sigma-9 (114)[1-10] symmetric tilt grain boundary in bcc Mo containing W, solute coverage of one atom per 0.84 nm² by DFT (PBEsol) (remark: the same calculation in r2SCAN missed its lab check) => segregation energy at the most stable site, relative to a substitutional site in bulk Mo (negative = favorable segregation) 0.01 eV